| formula | case | theory | remark | result |
|---|---|---|---|---|
| amorphous In-Zn oxide (In:Zn = 2:1) | In atom (neighbours O at 2.11, 2.13, 2.14, 2.14 and 2.18 Å; nearest metal Zn at 3.14 Å; 4.79 Å from the defect) at an O vacancy holding one H (charge 0; as H on metal; the missing O was bonded to 2 In and 1 Zn; nearest metals In at 2.1 Å, In at 2.2 Å, Zn at 2.8 Å, In at 3.5 Å and Zn at 3.7 Å) | HSE06 on r2SCAN geometries | not checked against measurements; a learned potential made the glass; it may ionize in a larger cell; this method's Ga and In couplings were 30 to 70% too small in two measured radicals; the isotropic part lacks core polarization; this form is never the stable one in HSE06 | ¹¹⁵In Fermi contact hyperfine coupling 84.6 MHz; smallest-magnitude principal value of the ¹¹⁵In hyperfine tensor 83.7 MHz; ¹¹⁵In hyperfine coupling tensor principal component (intermediate in magnitude) 84.1 MHz; strongest principal hyperfine coupling to the indium-115 nucleus 85.8 MHz |
| amorphous InZnO_x (In/Zn = 1/2) | O atom (bonded to 2 In and 2 Zn; 2.89 Å from the defect) at an O vacancy (charge +2; the missing O was bonded to 4 Zn; nearest metals Zn at 2.0 Å, Zn at 2.1 Å, Zn at 2.3 Å, Zn at 2.5 Å and Zn at 3.5 Å) | DFT-r2SCAN | such values missed their lab check; a learned potential made the glass; includes a lasting rearrangement of the glass | ¹⁷O quadrupole coupling constant (C_Q) -2.11 MHz; EFG tensor asymmetry 0.64 |
| dissociation of adsorbed Al(CH3)Cl into Al(CH3)* and Cl* on Al-terminated Ni2Al3(10-11) | - | RPBE//rev-vdW-DF2 | this method puts whole depositions too far uphill | surface reaction energy ΔE, each adsorbate in its own cell -0.53 eV |
| [Mn(C2H3O2)(OH)(H2O)4] in water | distorted octahedral, sextet, ligand bound by 1 carboxyl O; ligand, in any protonation state: acetate | B3LYP-D4/C-PCM with no outer waters | - | highest vibrational wavenumber in the harmonic approximation 3836 cm^-1 |
| Pt-for-Si substitution near the Si4O5N2/Si(001) interface | 3.4 Å from interface 1 on the Si side | DFT-r2SCAN | one site in one model | 0/-1 trap level above the silicon valence band edge 0.62 eV |
| amorphous Ga-Zn oxide (Ga:Zn = 1:1) | Ga atom (bonded to 4 O at 1.82 to 1.85 Å), defect-free, quenched sample 8 | HSE06 on r2SCAN geometries | such values missed their lab check; a learned potential made the glass; the sign means little, as η is near 1 | ⁷¹Ga quadrupolar coupling constant C_Q -12.7 MHz |
| a-InGaZnO (In:Ga:Zn = 2:1:2) | 28 In atoms, defect-free, melt-quenched sample 5 | HSE06 on r2SCAN geometries | such values missed their lab check, which had only other elements; a learned potential made the glass | overall mean magnitude of the ¹¹⁵In NMR quadrupolar coupling C_Q 201 MHz; average magnitude of C_Q(¹¹⁵In) for the 17 In atoms bonded to 5 O 224 MHz; average magnitude of C_Q(¹¹⁵In) for the 9 In atoms bonded to 6 O 173 MHz |
| β-ZrF4(100) with one added ZrF4 unit | reaction Zr* + 4 F* + HBr(g) → ZrF3Br(g) + HF(g) at the added Zr atom (originally bonded to 6 F), surface unit cell of 1.54 nm² | ωB97M-V//r2SCAN+rVV10 | r2SCAN+rVV10 missed its lab check on which materials etch | overall reaction energy per atom removed 2.25 eV |
| missing arsenic atom near the interface of In0.5Al0.5As coherently grown on In0.5Ga0.5As(001) | 2.2 Å from interface 1 on the In0.5Al0.5As side, at a site with 2 Al and 2 In nearest neighbours | DFT-HSE06 | one site in one model | net spin moment, q = +1 0.00 μ_B; minimum In–In distance across the vacancy (q = +1) 3.07 Å |
| HCl-mediated In–O bond scission in the In2O3 model cluster In(OH)F(H2O)-OIn(OH)2(H2O) in water | route starting with metal binding of the new group, in 1 M pre-associated etchant with 3 extra explicit solvent waters | r2SCAN-D4/SMD//B3LYP-D4 | this method missed its lab check; includes the metal's uptake of water; the metal may hold too few waters; forms with a further bridge, which can be much lower, were left out | Gibbs energy change ΔG for forming the prereaction complex from the separated reactants at 25 °C -110.5 kJ/mol; Gibbs energy of activation Δ‡G for TS1 measured from the isolated reactants (formation of the In-Cl bond, 25 °C) -85.1 kJ/mol; ΔG of the intermediate vs. separated reactants (bond intact, new ligand other than H2O on the metal, 25 °C) -133.7 kJ/mol; Gibbs energy at 25 °C of the second transition state, where the indium–oxygen bond breaks, referenced to infinitely separated reactants -98.8 kJ/mol; ΔG of the product complex vs. separated reactants (25 °C) -103.8 kJ/mol |
| HBr adsorbate on hydroxylated α-phase Al2O3(1-102) with surface densities of 4.1 nm⁻² terminal OH and 4.1 nm⁻² bridging OH | non-dissociative adsorption, θ = 0.82 nm⁻² | r2SCAN+rVV10 | at best metastable, as a reacted form is lower in r2SCAN+rVV10 | surface distortion energy 0.11 eV; deformation energy of the adsorbate 0.00 eV; interaction energy (E_int) of the distorted fragments, adsorbate and surface -0.54 eV; nonlocal dispersion contribution to the adsorption energy -0.20 eV; ΔZPE of adsorption 0.06 eV; ω_max of the adsorbate (harmonic) 2544 cm^-1 |
| Hf adatom on Ag(111) | - | r2SCAN+rVV10 | functionals disagree on its spin | nearest-neighbour distance to Ag at the saddle point for the most facile hop 2.66 Å; height h at the TS of the most favorable hop, above the top atom of the clean surface 1.98 Å; q_Bader at the saddle point of the easiest hop 0.95 e; absolute value of the Hirshfeld-projected spin moment on the adatom, easiest-hop TS 1.33 μ_B |